Computed values

Formula	Case	Theory	Remark	Result
amorphous In-Ga-Zn oxide (In:Ga:Zn = 4:2:3)	O atom (bonded to 2 In and 1 Ga; 3.67 Å from the defect) at interstitial H (charge +1; as a hydroxyl; nearest metals Zn at 2.4 Å, Zn at 2.5 Å, Ga at 2.6 Å, In at 2.7 Å and In at 2.8 Å)	DFT (r2SCAN)	such values missed their lab check; a learned potential made the glass	oxygen-17 quadrupolar coupling C_Q 5.07 MHz; EFG asymmetry parameter η 0.24
low-density amorphous InGaZnO4 (5.53 g/cm³)	O atom (bonded to 1 In, 1 Ga and 2 Zn; 3.78 Å from the defect) at an O vacancy holding two H (charge +2; as one H on metal and a hydroxyl; the missing O was bonded to 2 In and 1 Zn; nearest metals In at 2.1 Å, In at 2.1 Å, Zn at 2.6 Å, Zn at 3.6 Å and Zn at 3.6 Å)	LAK on r²SCAN geometries	such values missed their lab check; a learned potential made the glass	oxygen-17 quadrupolar coupling C_Q 3.16 MHz
amorphous oxide with a metal composition of In:Ga:Zn = 5:1:6	O atom (bonded to 1 In, 1 Ga and 2 Zn at 1.92 to 2.18 Å), pristine structure from quench run 3	LAK on r²SCAN geometries	such values missed their lab check; a learned potential made the glass	oxygen-17 quadrupolar coupling C_Q 1.20 MHz
amorphous In-Zn oxide (In:Zn = 5:1)	O atom (bonded to 3 In; to 4 In without the defect; 3.75 Å from the defect) at interstitial H (charge +1; as a hydroxyl; nearest metals Zn at 2.6 Å, In at 2.7 Å, Zn at 2.8 Å, In at 2.9 Å and In at 3.2 Å)	HSE06 on r²SCAN geometries	such values missed their lab check; a learned potential made the glass	oxygen-17 quadrupolar coupling C_Q 4.45 MHz
amorphous In-Ga-Zn oxide (In:Ga:Zn = 5:1:3)	O atom (bonded to 3 In and 1 Zn at 1.98 to 2.46 Å), defect-free, quenched sample 4	LAK on r²SCAN geometries	such values missed their lab check; a learned potential made the glass; the sign means little, as η is near 1	oxygen-17 quadrupolar coupling C_Q -2.69 MHz
amorphous oxide with a metal composition of In:Ga:Zn = 2:1:1	O atom (bonded to 3 In and 1 Zn at 1.92 to 2.28 Å), pristine structure from quench run 1	LAK on r²SCAN geometries	such values missed their lab check; a learned potential made the glass	oxygen-17 quadrupolar coupling C_Q 1.67 MHz
Ga2O3 (amorphous)	O atom (bonded to 3 Ga; to 4 Ga without the defect; 3.20 Å from the defect) at interstitial H (charge -1; as a hydroxyl; nearest metals Ga at 2.0 Å, Ga at 2.5 Å, Ga at 2.5 Å, Ga at 3.1 Å and Ga at 3.7 Å)	LAK on r²SCAN geometries	such values missed their lab check; a learned potential made the glass; metals trap two of the electrons, and in HSE06 such forms are almost never as stable as charge +1	oxygen-17 quadrupolar coupling C_Q 3.47 MHz
amorphous In-Ga-Zn oxide (In:Ga:Zn = 3:1:1)	O atom (bonded to 1 In and 3 Zn; 3.18 Å from the defect) at an O vacancy (charge 0; the missing O was bonded to 3 In; nearest metals In at 1.7 Å, In at 2.0 Å, In at 2.6 Å, Zn at 3.3 Å and In at 3.6 Å)	DFT (r2SCAN)	such values missed their lab check; a learned potential made the glass	oxygen-17 quadrupolar coupling C_Q -3.41 MHz; EFG asymmetry parameter η 0.66